Computed values

| formula | symmetry | functional | remark | result |
|---|---|---|---|---|
| Sr2VMoO6 | Fm-3m | HSE06 | - | theoretical direct gap E_g^dir 1.44 eV; ρ_calc 5.73 g/cm^3 |
| rhombohedral Pb3Tm4O9 | #146 | r²SCAN | 4f levels left out | theoretical direct gap E_g^dir 2.70 eV |
| tetragonal BeSiO3 | #122 | r²SCAN | - | theoretical direct gap E_g^dir 6.29 eV |
| rhombohedral FeCl3 | #148 | PBE | - | theoretical direct gap E_g^dir 0.71 eV |
| Tl2YAgTe3 | P21/m | HSE06 | - | theoretical direct gap E_g^dir 1.73 eV |
| hexagonal K6CdO4 | #186 | r²SCAN | - | theoretical direct gap E_g^dir 2.17 eV |
| LiPbF3 | P63 | r²SCAN+rVV10 | - | theoretical direct gap E_g^dir 5.53 eV |
| orthorhombic Rb2MgS2 | #72 | HSEsol | - | theoretical direct gap E_g^dir 4.00 eV; ρ_calc 2.94 g/cm^3; energy relative to competing phases -36 meV per atom |
| tetragonal CsBF4 | #121 | HSE06 | - | theoretical direct gap E_g^dir 9.56 eV |
| orthorhombic LiCuF4 | #36 | r²SCAN | - | theoretical direct gap E_g^dir 1.62 eV |
| monoclinic Ba3AgGaGeO8 | #8 | r²SCAN+U | - | theoretical direct gap E_g^dir 1.36 eV |
| tetragonal Cs2SbBrCl4 | #107 | HSE06 | - | theoretical direct gap E_g^dir 4.14 eV |